the reaction Pt(CH3)2(cod)(g) + 20 N2O(g) → Pt(s) + 10 CO2(g) + 9 H2(g) + 20 N2(g) (cod: 1,5-cyclooctadiene) was studied in optB88-vdW//rev-vdW-DF2 (remark: this method missed its lab check, putting depositions too far uphill), where its electronic energy change of the reaction, ΔE equals -46.10 eV, its reaction free energy at 200 °C with each gas at 1 bar equals -60.50 eV, its reaction free energy at 300 °C with each gas at 1 bar equals -62.98 eV and its reaction free energy at 400 °C with each gas at 1 bar equals -65.51 eV.
the reaction 2 Ni(iPr-amd)2(g) + SiHCl3(g) + 7 H2(g) → Ni2Si(s) + 4 CH3CH(CH3)NCHCH3(g) + 6 C2H4(g) + 3 HCl(g) + 4 NH3(g) (iPr-amd: N,N'-diisopropylacetamidinate) was studied in r2SCAN+rVV10//rev-vdW-DF2 (remark: this method missed its lab check, putting depositions too far uphill), where its electronic energy change of the reaction, ΔE equals 3.27 eV, its reaction free energy at 200 °C with each gas at 1 bar equals -3.05 eV, its reaction free energy at 300 °C with each gas at 1 bar equals -4.41 eV and its reaction free energy at 400 °C with each gas at 1 bar equals -5.74 eV.
the reaction 7 Al(CH3CH(CH2)CH3)3(g) + Zr(N(CH3)2)4(g) → ZrAl3(s) + 4 Al(CH3CH(CH2)CH3)2(N(CH3)2)(g) + 13 CH3C(CH2)CH3(g) + 13/2 H2(g) was studied in rev-vdW-DF2 (remark: this method missed its lab check, putting depositions too far uphill), where its electronic energy change of the reaction, ΔE equals 7.23 eV, its reaction free energy at 200 °C with each gas at 1 bar equals -5.13 eV, its reaction free energy at 300 °C with each gas at 1 bar equals -7.34 eV and its reaction free energy at 400 °C with each gas at 1 bar equals -9.55 eV.
the reaction W(C6H6)2(g) + 6 O2(g) → W(s) + C6H6(g) + 6 CO2(g) + 3 H2(g) was studied in optB88-vdW//rev-vdW-DF2 (remark: this method missed its lab check, putting depositions too far uphill), where its electronic energy change of the reaction, ΔE equals -26.27 eV, its reaction free energy at 200 °C with each gas at 1 bar equals -28.31 eV, its reaction free energy at 300 °C with each gas at 1 bar equals -28.66 eV and its reaction free energy at 400 °C with each gas at 1 bar equals -29.03 eV.
the reaction 1/2 Al(CH3CH(CH2)CH3)3(g) + IrCl(CO)3(g) → Ir(s) + 1/2 Al(CH3CH(CH2)CH3)Cl2(g) + CH3C(CH2)CH3(g) + 3 CO(g) + 1/2 H2(g) was studied in RPBE//rev-vdW-DF2 (remark: this method missed its lab check, putting depositions too far uphill), where its electronic energy change of the reaction, ΔE equals 1.41 eV, its reaction free energy at 200 °C with each gas at 1 bar equals -1.25 eV, its reaction free energy at 300 °C with each gas at 1 bar equals -1.75 eV and its reaction free energy at 400 °C with each gas at 1 bar equals -2.24 eV.
Within r2SCAN+rVV10//rev-vdW-DF2, the reaction Ti(CH3CH(CH3)O)4(g) + 2 Al(N(CH3)2)3(g) → TiAl(s) + AlH(N(CH3)2)2(g) + 4 CH3CHCH2(g) + 4 HCN(g) + 4 CO(g) + 23/2 H2(g) (remark: this method missed its lab check, putting depositions too far uphill) is found to have an electronic energy change of the reaction, ΔE of 26.08 eV, a reaction free energy at 200 °C with each gas at 1 bar of 7.93 eV, a reaction free energy at 300 °C with each gas at 1 bar of 4.85 eV and a reaction free energy at 400 °C with each gas at 1 bar of 1.76 eV.
the reaction MoH2Cp2(g) + 2 SiH4(g) → MoSi2(s) + 10/3 C2H2(g) + 10/3 CH4(g) was studied in r2SCAN+rVV10//rev-vdW-DF2 (remark: this method missed its lab check, putting depositions too far uphill), where its electronic energy change of the reaction, ΔE equals 1.35 eV, its reaction free energy at 200 °C with each gas at 1 bar equals -1.10 eV, its reaction free energy at 300 °C with each gas at 1 bar equals -1.67 eV and its reaction free energy at 400 °C with each gas at 1 bar equals -2.25 eV.
Within RPBE//rev-vdW-DF2, the reaction 3 Ni(tmeda)Cl2(g) + 1/2 [AlCl3]2(g) + 9/2 H2(g) → Ni3Al(s) + 3 tmeda(g) + 9 HCl(g) (tmeda: tetramethylethylenediamine) (remark: this method missed its lab check, putting depositions too far uphill) is found to have an electronic energy change of the reaction, ΔE of 2.64 eV, a reaction free energy at 200 °C with each gas at 1 bar of -1.06 eV, a reaction free energy at 300 °C with each gas at 1 bar of -1.76 eV and a reaction free energy at 400 °C with each gas at 1 bar of -2.46 eV.
the reaction ZrCpCl3(g) + 2 SiH4(g) → ZrSi2(s) + CpH(g) + 2 H2(g) + 3 HCl(g) was studied in optB88-vdW//rev-vdW-DF2 (remark: this method missed its lab check, putting depositions too far uphill), where its electronic energy change of the reaction, ΔE equals 3.71 eV, its reaction free energy at 200 °C with each gas at 1 bar equals 1.99 eV, its reaction free energy at 300 °C with each gas at 1 bar equals 1.65 eV and its reaction free energy at 400 °C with each gas at 1 bar equals 1.31 eV.
Within RPBE//rev-vdW-DF2, the reaction Rh(acac)3(g) + 3/2 chd(g) → Rh(s) + 3 Hacac(g) + 3/2 C6H6(g) (Hacac: acetylacetone (enol), acac: acetylacetonate, chd: 1,3-cyclohexadiene) (remark: this method missed its lab check, putting depositions too far uphill) is found to have an electronic energy change of the reaction, ΔE of -1.70 eV, a reaction free energy at 200 °C with each gas at 1 bar of -3.52 eV, a reaction free energy at 300 °C with each gas at 1 bar of -3.87 eV and a reaction free energy at 400 °C with each gas at 1 bar of -4.20 eV.
Within optB88-vdW//rev-vdW-DF2, the reaction Ni(iPr-dad)2(g) + SiH3Cl(g) → NiSi(s) + 2 iPr-dad(g) + H2(g) + HCl(g) (iPr-dad: 1,4-diisopropyl-1,4-diazabutadiene) (remark: this method missed its lab check, putting depositions too far uphill) is found to have an electronic energy change of the reaction, ΔE of 0.71 eV, a reaction free energy at 200 °C with each gas at 1 bar of -0.96 eV, a reaction free energy at 300 °C with each gas at 1 bar of -1.29 eV and a reaction free energy at 400 °C with each gas at 1 bar of -1.61 eV.
the reaction 3 Hf(N(CH3)2)3Cp(g) + 4 (CH3)2NNH2(g) → Hf3N4(s) + 3 CpH(g) + 3 HN(CH3)2(g) + CH3NCH2(g) + 9/2 C2H4(g) + 9 HCN(g) + 15 H2(g) was studied in rev-vdW-DF2 (remark: this method missed its lab check, putting depositions too far uphill), where its electronic energy change of the reaction, ΔE equals 16.79 eV, its reaction free energy at 200 °C with each gas at 1 bar equals -6.64 eV, its reaction free energy at 300 °C with each gas at 1 bar equals -10.60 eV and its reaction free energy at 400 °C with each gas at 1 bar equals -14.57 eV.
the reaction Ni(dmap)2(g) + 2 SiH(CH3)3(g) → Ni(s) + 2 Si(CH3)3(OCH(CH2N(CH3)2)(CH3))(g) + H2(g) (dmap: 1-dimethylamino-2-propoxide) was studied in r2SCAN+rVV10//rev-vdW-DF2 (remark: this method missed its lab check, putting depositions too far uphill), where its electronic energy change of the reaction, ΔE equals -2.30 eV, its reaction free energy at 200 °C with each gas at 1 bar equals -2.44 eV, its reaction free energy at 300 °C with each gas at 1 bar equals -2.46 eV and its reaction free energy at 400 °C with each gas at 1 bar equals -2.49 eV.
Within RPBE//rev-vdW-DF2, the reaction MoCp(CO)2(NO)(g) + 1/12 N2H4(g) → Mo(s) + 5/6 CpH(g) + 17/6 CO(g) + 7/12 N2(g) + 1/6 H2O(g) (remark: this method missed its lab check, putting depositions too far uphill) is found to have an electronic energy change of the reaction, ΔE of 1.40 eV, a reaction free energy at 200 °C with each gas at 1 bar of -1.19 eV, a reaction free energy at 300 °C with each gas at 1 bar of -1.68 eV and a reaction free energy at 400 °C with each gas at 1 bar of -2.17 eV.
the reaction Sc(MeCp)3(g) + 3 SiH2I2(g) → ScSi(s) + 3 cyclo[C(CH2)CHCHCHCH](g) + 2 SiHI3(g) + 7/2 H2(g) was studied in RPBE//rev-vdW-DF2 (remark: this method missed its lab check, putting depositions too far uphill), where its electronic energy change of the reaction, ΔE equals 4.53 eV, its reaction free energy at 200 °C with each gas at 1 bar equals 1.19 eV, its reaction free energy at 300 °C with each gas at 1 bar equals 0.61 eV and its reaction free energy at 400 °C with each gas at 1 bar equals 0.02 eV.
Within optB88-vdW//rev-vdW-DF2, the reaction Cu(acac)2(g) + HCOOH(g) → Cu(s) + Hacac(g) + CH3C(CH2)OH(g) + CH2CO(g) + CO2(g) (Hacac: acetylacetone (enol), acac: acetylacetonate) (remark: this method missed its lab check, putting depositions too far uphill) is found to have an electronic energy change of the reaction, ΔE of 0.76 eV, a reaction free energy at 200 °C with each gas at 1 bar of -0.92 eV, a reaction free energy at 300 °C with each gas at 1 bar of -1.24 eV and a reaction free energy at 400 °C with each gas at 1 bar of -1.55 eV.